Q: What does optPBE-vdW give for the (100) facet of CoCeGe3 (#107) (6.4 Å film)?
A: The E_vac − EF is 4.16 eV.

Task: estimate the GGA-PBEsol result for Ga2Al4Ti9 (#8).
Answer: calculated band gap 0.00 eV

Q: What does HISS give for Pt4PdZn5 (P4/mmm)?
A: The calculated band gap is 0.00 eV.

Task: estimate the HSE result for Hf6Zr2CN7 (Pmmm).
Answer: N(E) within ~0.4 eV of EF 0.234 states/eV per atom

Q: What does r²SCAN give for a neutral vacancy on the phosphorus sublattice (V_P) (next to 3 Al and 1 Ga) in ordered Ga0.25Al0.75P0.5As0.5 (#160) (32-atom cell, from the pure elements)?
A: The energy of formation is 4.42 eV.

Q: What does HSE give for a bismuth atom occupying a selenium lattice site (Bi_Se) in ordered Mg0.25Cd0.75Se0.5Te0.5 (#38) (1 in 8)?
A: The calculated largest energy gap near the Fermi level is 0.420 eV, the calculated gap between the highest occupied and lowest unoccupied levels is 0.205 eV, the cell spin magnetic moment is 1 μB and the max. atomic spin moment ms is 0.312 μB.

Q: What does LDA give for an iodine atom occupying a sulfur lattice site (I_S) (site 3 of 3) in CZTS (#31) (1 in 16) (remark: doubtful)?
A: The cell spin magnetic moment is 0.000 μB and the max. atomic spin moment ms is 0.000 μB.

Task: estimate the GAM result for a lithium atom occupying a zinc lattice site (Li_Zn) (site 1 of 4) in Zn6SeTe5 (#25) (1 in 12) (remark: doubtful: it includes the strain energy of another functional's geometry).
Answer: substitutional energy 0.05 eV